## L21 Co₂NbAl
r²SCAN results
cell volume per atom: 13.1 Å^3/atom

## MgHgZn2Se4 (I-42m)
HSE06 with spin-orbit coupling where it matters, at 300 K results
m*_DOS,h (HSE06): 0.68 m₀

## VSe₂I₂ (C2/m)
r²SCAN+rVV10 results
calculated band-gap energy: 0.89 eV

## NaCa₃RuO₆(112̄0) surface (R3̄c)
r²SCAN results
surface energy γ: 1.04 J m-2

## calcite-type InBO₃
HSE results
remark: without LO-TO splitting
top zone-centre optical mode: 1259 cm^-1

## CaBi₇Ti₆O₂₃(OH) (P1), NM calculation
r²SCAN results
volumetric mass density: 7.37 g/cc
cohesive energy of the solid: 5.35 eV per atom

## Zr2N2Se (P63/mmc)
r²SCAN results
ΔHf: -1.89 eV per atom

## CaZn₂Al₂(100) surface (I4/mmm)
r²SCAN+rVV10 results
surface energy γ: 1.31 J m-2

## Ag₆Au₇ (C2/m), NM calculation
r²SCAN+rVV10 results
ΔHf: 0.03 eV per atom

## B2 TiCo(211) surface (Pm3̄m)
r²SCAN results
work function Φ: 3.67 eV

## CdInAlO₄ (Imma)
r²SCAN results
G: 62 GPa
Young's modulus: 165 GPa

## Lu₂MgSe₄ (Fd3̄m)
r²SCAN results
volumetric mass density: 6.10 g/cc
decomposition energy ΔEd (compound minus competing phases): -9 meV/atom
cohesive energy of the solid: 4.85 eV per atom